Simulation summary

the cyclic adsorbate cyclo[C(CF3)CHC(CF3)OSiO] on an Ir(111) slab was studied in rev-vdW-DF2, where its Bader charge on the adsorbate (net) equals 0.42 e, its Δφ on adsorption at 1.61 nm² per adsorbate equals 0.13 eV and its top harmonic vibrational frequency of the adsorbed species equals 3113 cm⁻¹.